DFT (r2SCAN) run on Sr2CuF8 (C2/m) finished: formation energy = -2.9 eV atom⁻¹
r2SCAN+rVV10 run on InHF (C2/m) finished: formation energy = -1.2 eV atom⁻¹
DFT (r2SCAN) run on Ta3Nb4Ru (P4/mmm) finished: formation energy = -0.1 eV atom⁻¹
r2SCAN+rVV10 run on Ag3AuTe2 (Ibam) finished: formation energy = 0.0 eV atom⁻¹
r2SCAN+rVV10 run on C10H6N2O4S (P-1) finished: formation energy = -0.2 eV atom⁻¹
r2SCAN+rVV10 run on LiGeF3 (R-3) finished: formation energy = -2.6 eV atom⁻¹
DFT (r2SCAN) run on TmAl (Pbcm) finished: formation energy = -0.5 eV atom⁻¹
DFT (r2SCAN) run on Sc4Ti2C3S3 (C2/c) finished: formation energy = -1.5 eV atom⁻¹